First-principles data

With r²SCAN+rVV10, we obtain for SrTiO$_{3}$(001) (tetragonal, SrO-terminated), bare before adsorption of 2.5 HCl per nm² (1.21 nm² cell) (remark: from a provisional projection) a mean ICOHP per Cl–Sr bond, added Cl with 2 Sr neighbours of -1.00 eV and an ICOBI-derived mean bond order of Cl–Sr bonds formed by added Cl having 2 Sr in the first coordination shell of 0.15.